DFT results

Crystal  Case  Functional  Remark  Forward activation barrier from the adsorbed reactant [eV]
reaction Ru(cymene)(chd)* → Ru(cyclo[C(CH(CH3)2)CHCHC(CH2)CHCH])(chd)* + H* on Ru(0001) precovered with 5.7 NH per nm²  1.59 nm² cell, chd: 1,3-cyclohexadiene, cymene: p-cymene  r2SCAN+rVV10//rev-vdW-DF2  the same calculation in rev-vdW-DF2 missed its lab check on clean surfaces' barriers  0.52
MoO(ads) → Mo(ads) + O(ads) on C-covered Mo(110) (7.1 C atoms/nm²)  slab area 1.12 × 10⁻¹⁴ cm² per cell  optB88-vdW//rev-vdW-DF2  the same calculation in rev-vdW-DF2 missed its lab check on clean surfaces' barriers; the surface itself rearranges; the layer rearranges into a higher form than its reference, and a lower one may exist; the layer has a lower arrangement that the search missed; the search may have missed a lower arrangement of the layer; may include a further rebuilding of the surface; only an estimate, as no saddle converged  0.92
the reaction RhCl(PF3)2* → Rh(PF3)2* + Cl* on Rh(111) precovered with 3.8 NH per nm²  1.57 nm² cell  RPBE//rev-vdW-DF2  it may split as it lands  0.34
surface reaction Ir(acac)2(ads) → Ir(CH3C(O)CC(CH3)O)(acac)(ads) + H(ads) on Ir(211)  acac: acetylacetonate  RPBE//rev-vdW-DF2  -  1.01